The reaction O-H* + Ru(tmm)(CO)3 → O-Ru(CO)3(tmm·H)* (Ru(tmm)(CO)3 = tricarbonyl(trimethylenemethane)ruthenium) at a full inhibitor layer of (dimethylamino)trimethylsilane (bound by SiMe3(NMe2) + H* → SiC3H9* + C2H7N; 0.7 per nm²) on model SiOCH: methylated a-SiO₂, 2.8 Si-CH₃ nm⁻², 1.4 OH nm⁻² (lateral cell area 1.45 nm², under 10 Pa of gas) was studied in transition-state theory on HSE06-D3(BJ)//r²SCAN+rVV10 (remark: not checked against measurements; one patch of a glass that a learned potential made; the product can fall back, so it assumes a further step that takes 1 s; the slab may have a lower form; with estimated vibrations), where its log10 of the net rate per site in s⁻¹, ignoring competing reactions (150 °C) equals -19.2, its log10 of the net rate per site in s⁻¹, ignoring competing reactions (250 °C) equals -18.2 and its log10 of the net rate per site in s⁻¹, ignoring competing reactions (350 °C) equals -17.5.
Within transition-state theory on optB88-vdW//r²SCAN+rVV10, the reaction Mo(CO)6 → MoC6O6(NH2)* (in which the surface's Si-N bond parts, with what it took from the surface in brackets) at a full inhibitor layer of benzotriazole (bound by benzotriazole + NH2* → C6H4N3* + NH3; 3.4 per nm²), less one molecule per cell, on amorphous Si₃N₄ film surface with NH₂ and NH site densities of 4.3 and 4.3 nm⁻², respectively (lateral cell area 1.16 nm², under 10 Pa of gas) (remark: not checked against measurements; from a constrained structure, not a true saddle; its edge-sharing tetrahedra may be unusually reactive; one patch of a glass that a learned potential made; the final products' energy is unknown; the slab has a lower form; with estimated vibrations) is found to have a log10 of the net rate per site in s⁻¹, ignoring competing reactions (150 °C) of -34.6, a log10 of the net rate per site in s⁻¹, ignoring competing reactions (250 °C) of -28.0 and a log10 of the net rate per site in s⁻¹, ignoring competing reactions (350 °C) of -23.6.
Within transition-state theory on rev-vdW-DF2//r²SCAN+rVV10, the reaction Mo(NMe2)4 → Mo(NMe2)3* + NMe2* (Mo(NMe2)4 = tetrakis(dimethylamido)molybdenum) at a full inhibitor layer of aniline (bound by aniline → C6H6N* + ½ H2; 2.6 per nm²), less one molecule per cell, on clean molybdenum (110) surface (lateral cell area 1.54 nm², under 10 Pa of gas) (remark: not checked against measurements; an unconfirmed saddle; its electronic state is in doubt; the product can fall back, so it assumes a further step that takes 1 s; with estimated vibrations) is found to have a log10 of the net rate per site in s⁻¹, ignoring competing reactions (150 °C) of -12.6, a log10 of the net rate per site in s⁻¹, ignoring competing reactions (250 °C) of -13.5 and a log10 of the net rate per site in s⁻¹, ignoring competing reactions (350 °C) of -14.1.
Within transition-state theory on HSE06-D3(BJ)//r²SCAN+rVV10, the reaction C6H11O* + H2 → C6H12O + H* at a full inhibitor layer of 3-hexyne (bound by hexyne + H* → C6H11*; 2.7 per nm²) on amorphous TiO₂ surface bearing 4.1 OH groups per nm² (lateral cell area 1.46 nm², under 10 Pa of gas) (remark: r2SCAN+rVV10 missed its lab check on layers' densities and losses; one patch of a glass that a learned potential made; the loss may only thin the layer) is found to have a log10 of the net rate per site in s⁻¹, ignoring competing reactions (150 °C) of -17.8, a log10 of the net rate per site in s⁻¹, ignoring competing reactions (250 °C) of -13.0, a log10 of the net rate per site in s⁻¹, ignoring competing reactions (350 °C) of -10.1 and a log10 of the net rate per site in s⁻¹, ignoring competing reactions (450 °C) of -8.3.
The reaction Si-H* + Ru(EtCp)(dmpd) → Si-Ru(EtCp)* + Hdmpd (Ru(EtCp)(dmpd) = (2,4-dimethylpentadienyl)(ethylcyclopentadienyl)ruthenium) on Si(100)-(2×1), with one H on each dimer atom (1.18 nm² cell, gas at 10 Pa) was studied in transition-state theory on r²SCAN+rVV10 (remark: this method missed its lab check on sticking probabilities; crowded by its periodic images), where its log10 of the net rate per site in s⁻¹, ignoring competing reactions (150 °C) equals -12.8, its log10 of the net rate per site in s⁻¹, ignoring competing reactions (250 °C) equals -10.5, its log10 of the net rate per site in s⁻¹, ignoring competing reactions (350 °C) equals -8.9 and its log10 of the net rate per site in s⁻¹, ignoring competing reactions (450 °C) equals -7.7.
The reaction [C6H6N]* + HfCl4 → Cl* + [C6H6N]HfCl3 at a full inhibitor layer of aniline (bound by aniline → C6H6N* + H*; 4.5 per nm²) on bare TiSi₂ (C54) (001) (lateral cell area 1.57 nm², under 10 Pa of gas) was studied in transition-state theory on rev-vdW-DF2//r²SCAN+rVV10 (remark: not checked against measurements; from a constrained structure, not a true saddle; the slab has a lower form; with estimated vibrations), where its log10 of the net rate per site in s⁻¹, ignoring competing reactions (150 °C) equals -17.7, its log10 of the net rate per site in s⁻¹, ignoring competing reactions (250 °C) equals -14.5 and its log10 of the net rate per site in s⁻¹, ignoring competing reactions (350 °C) equals -12.2.
The reaction O-H* + MoO2Br2 → O-MoO2Br* + HBr at a full inhibitor layer of (dimethylamino)trimethylsilane (bound by SiMe3(NMe2) + H* → SiC3H9* + C2H7N; 2.7 per nm²), less one molecule per cell, on amorphous Al₂O₃ surface bearing 7.2 OH groups per nm² (lateral cell area 1.11 nm², under 10 Pa of gas) was studied in transition-state theory on ωB97M-V//r²SCAN+rVV10 (remark: not checked against measurements; one patch of a glass that a learned potential made; the slab has a lower form; with estimated vibrations), where its log10 of the net rate per site in s⁻¹, ignoring competing reactions (250 °C) equals 4.1, its log10 of the net rate per site in s⁻¹, ignoring competing reactions (400 °C) equals 4.0 and its log10 of the net rate per site in s⁻¹, ignoring competing reactions (550 °C) equals 3.7.
Within transition-state theory on rev-vdW-DF2//r²SCAN+rVV10, the reaction [C6H5S]* + HfCl4 → Cl* + [C6H5S]HfCl3 at a full inhibitor layer of benzenethiol (bound by PhSH → C6H5S* + ½ H2; 5.4 per nm²) on bare Cu(111) (1.48 nm² cell, gas at 10 Pa) (remark: not checked against measurements; a higher saddle may lie on the way; an inhibitor lifts off the surface, over an unknown barrier; from a constrained structure, not a true saddle; with estimated vibrations) is found to have a log10 of the net rate per site in s⁻¹, ignoring competing reactions (150 °C) of -8.6, a log10 of the net rate per site in s⁻¹, ignoring competing reactions (250 °C) of -7.0 and a log10 of the net rate per site in s⁻¹, ignoring competing reactions (350 °C) of -5.8.